r2SCAN+SOC gives Ruddlesden-Popper strontium orthotitanate in I4/mmm, no. 139 a calculated direct gap E_g,dir of 2.579 eV.
PBEsol predicts that the neutral point defect Te_Cu in Co2CuTe4 in I41/amd, no. 141 (28-atom supercell, referenced to the pure elements) has an E_f of 2.55 eV.
N12-SX gives the point defect Ga_Sn in a sheet of tin selenide (SnSe) (1-in-18 replacement) a maximum site-projected spin moment of 0.214 μ_B.
LDA gives GeTe2 in I-42d (remark: doubtful: it includes the strain energy of another functional's geometry) an E_form of 0.07 eV per atom.
HSE06 predicts that the NbSrO3 (1 0 0) surface in I4/mcm, no. 140 (film thickness 5.7 Å) has a N(E) within ~0.2 eV of E_F of 0.463 states/eV per atom.
SevenNet-0 (machine-learned potential) predicts that Co2HfB2 in I4/mmm, no. 139 has a lowest Γ-point phonon frequency excluding acoustic modes (imaginary reported as negative) of 120.4 1/cm.
r²SCAN gives the GaIn2P2Sb (0 1 0) surface in Cm, no. 8 (film thickness 8.4 Å) a conduction band minimum below the vacuum level of 3.79 eV.
TASK predicts that Sc4Y2Ge3O2 in I4/mmm, no. 139 has a N(E) within ~0.4 eV of E_F of 0.451 states/eV per atom.
HSE06 gives the (101) surface of Nb5Al3 in I4/mcm (4.5 Å film) a N(E) within ~0.2 eV of E_F of 0.472 states/eV per atom.
PBEsol predicts that BaRa3F8 in Pm-3m has an electron band mass of 0.43 m0.
HSE06 gives a neutral Mo vacancy in Ta3W3Mo in R3m (28-atom cell) a N(E) within ~0.4 eV of E_F of 0.625 states/eV per atom.
WC predicts that the point defect I_Te in Sn3Te in P4/mmm, no. 123 (1-in-8 replacement) (remark: doubtful: it includes the strain energy of another functional's geometry) has a substitution energy E_sub of 0.10 eV.
TM predicts that vanadium substituting for Nb (next to 2 Au and 12 Nb) in Au2Nb3 in I4/mmm, no. 139 (1-in-15 replacement) (remark: doubtful: it includes the strain energy of another functional's geometry) has a substitution energy E_sub of 0.29 eV.
SevenNet-0 (machine-learned potential) gives CuPd2Ca2 in Fdd2, no. 43 a lowest Γ-point phonon frequency excluding acoustic modes (imaginary reported as negative) of 58.02 1/cm.
HSE06 predicts that the InAgGeO4 (1 0 0) surface in I-4, no. 82 (film thickness 10.8 Å) has an ionisation energy of 8.16 eV.
r²SCAN gives the YLa4Mg5 (1 1 0) surface in P4/mmm, no. 123 (film thickness 11.0 Å) a calculated bandgap energy of 0.00 eV.
LDA predicts that SrCF in C2/m, no. 12 has a mean atomic volume of 16.6 A^3/atom.
PBEsol predicts that the neutral point defect v_O (next to 1 Ta) in Ta2Ba3NaO9 in P-3m1, no. 164 (45-atom supercell, referenced to the pure elements) has an E_f of -0.88 eV.
rVV10 gives the PdRhLaP2 (1 0 0) surface in P4/nmm, no. 129 (film thickness 4.2 Å) a N(E) within ~0.2 eV of E_F of 0.879 states/eV per atom.
HSE06 gives the Cu3Au-type InPt3 (1 1 1) surface (film thickness 4.6 Å) (remark: doubtful) a N(E) within ~0.2 eV of E_F of 0.691 states/eV per atom.
LDA predicts that Sb substituting for As (8-fold site) in Ca6As3O2 in Fmmm (1 in 9) (remark: doubtful: it includes the strain energy of another functional's geometry) has a substitution energy E_sub of 0.75 eV.
PBEsol predicts that the SiGe (0 0 1) surface in P4122, no. 91 (film thickness: 6.9 Å, termination: H) has a calculated direct gap E_g,dir of 1.824 eV.
HSE12s gives AuYSi in P31m, no. 157 a N(E) within ~0.4 eV of E_F of 0.141 states/eV per atom.
PBEsol gives Au3Cu3Ga in P63/m an E_form of -0.09 eV per atom.